DFT results

- two-step (AB) thermal ALD of Ru on single-crystal Ru(0001), A = RuH2(PF3)4, B = H2O, doses: 10 Pa for 2 s then 100 Pa for 10 s, with 5 s purges: a mean-field microkinetic model on r2SCAN+rVV10//rev-vdW-DF2 (worse than guessing on published processes) (remark: this model missed its lab check; unlimited, CVD-like growth from an endless supply of gas, with solid RuO2 favoured; the precursor alone deposits more if its residues can form a compound; not yet steady) net Ru growth per cycle (300 °C) 0.22 atoms/nm²